{"compound": "Si–N bond-breaking step in the wet etching of SiCN (modeled by the Si(CH3)2(NH2)-NHSiH3 cluster) by aqueous HF with H3PO4", "system": "with 3 extra water molecules treated explicitly, 1 mol L⁻¹ preassembled etchant, via an associative pathway", "method": "ωB97M-V/SMD//B3LYP-D4", "remark": "this method missed its lab check; in ωB97M-V/SMD it lies below a neighboring minimum, so is no barrier from that side", "ΔG‡(TS2, H transfer) measured from the separated reactants at 25 °C [kJ/mol]": -23.9}
{"compound": "the aqueous cleavage of the Ti-N bond of Ti(OH)3-NHTi(OH)3 (a cluster model of the oxidised surface of a nitride of Ti) by acetic acid", "system": "3 further explicit waters, etchant at 1 mol/L, a path on which the metal first binds the new group", "method": "PBE0-D3(BJ)/SMD//B3LYP-D4", "remark": "this method missed its lab check; no saddle was found, so a constrained structure stands in for it; includes the metal's uptake of water; the metal may hold too few waters; forms with a further bridge, which can be much lower, were left out", "Gibbs free energy change ΔG on going from the separated reactants to the second TS (Ti–N scission) at 25 °C [kJ/mol]": -21.0}
{"compound": "reaction of aqueous OH⁻ and N(CH3)4⁺ with Si(OSiH3)(SiH3)2-H that breaks its Si-H bond (a cluster representing the native oxide on silicon)", "system": "with 3 extra water molecules treated explicitly, 1 mol L⁻¹ preassembled etchant, via an associative pathway", "method": "PBE0-D3(BJ)/SMD//B3LYP-D4", "remark": "this method missed its lab check; no saddle was found, so a constrained structure stands in for it", "Gibbs free energy change ΔG on going from the separated reactants to the second TS (Si–H scission) at 25 °C [kJ/mol]": 35.8}
{"compound": "bond-cleaving attack of HF, accompanied by HCl, on the Si–N bond of the Si3N4 cluster model Si(NHSiH3)(NH2)2-NH2 in water", "system": "with 3 extra water molecules treated explicitly, 1 mol L⁻¹ preassembled etchant, via an associative pathway", "method": "r2SCAN-D4/SMD//B3LYP-D4", "remark": "this method missed its lab check; in ωB97M-V/SMD it lies below a neighboring minimum, so is no barrier from that side", "ΔG‡ of TS2 (2 H transfers) measured from the separated reactants at 25 °C [kJ/mol]": -62.0}